Compound; Space group; Case; Theory; Remark; Result; experiment
Cu2AgCo; P-6m2; -; PBEsol; -; atomic volume 12.6 Å³/atom; -
ZnCrTe2(11-20); R-3m; t_film = 7.9 Å; LDA; "not the ground state; doubtful: it includes the strain energy of another functional's geometry"; E_surf 0.70 J/m²; -
PbCdNa2; F-43m; Va_Cd^{0}, 32-atom supercell, referenced to the pure elements; PBE; -; ΔEf 0.58 eV; -
InScO3; R32; -; MACE-MPA-0+D3(BJ) (machine-learned potential); -; bulk modulus B0 166 GPa; -
rutile TiO2; P42/mnm; neutral O vacancy, under -1% of biaxial strain in the (001) plane, 48-atom cell; PBEsol; doubtful: the moment doesn't fit the electron count, so bands are partly filled on this k-mesh; "M_tot per cell 1.317 μB; maximum local spin moment 0.180 μB"; -
AlIn2AsSb2(010); Imm2; t_film = 6.6 Å; PBEsol; -; ionisation energy 4.81 eV; -
zinc blende CuCl; -; -; PBE; -; theoretical band gap 0.51 eV; band gap = 3.4 eV (direct)
3R-MoSSe; R3m; sheet, 2 layers; HSE06; -; theoretical minimum vertical band gap 1.340 eV; -